zinc-blende MgSe (F-43m), +1.2% biaxial strain in the (111) plane; r2SCAN; cell parameter a: 5.977 Å; density ρ: 3.214 g cm⁻³; average nearest-neighbor distance ⟨dNN⟩: 2.578 Å; minimum first-shell coordination distance d_min of Se: 2.578 Å; d_max from Se to its first coordination shell: 2.591 Å; strain along the (111) plane normal: -0.911 % [measured: unstrained MgSe (rock salt, Fm-3m): density 4.21 g/cm³]
CoF₆Sr (R3̄m, rhombohedral), [11̄00] axis strained uniaxially by +0.75%; HSE06 (remark: doubtful: a missing or small moment may come from starting with too little spin, or none); calculated band gap: 3.07 eV
Cd₂PbS₂Se (P1, triclinic); r2SCAN; lowest optical-branch frequency at the BZ center (negative for an imaginary mode): 32.24 cm-1
Bi₆Ca₄O₁₃ (Amm2, orthorhombic), external pressure of 10 GPa; HSE06; d_max from O to its first coordination shell: 2.434 Å; ΔV/V: -11.13 %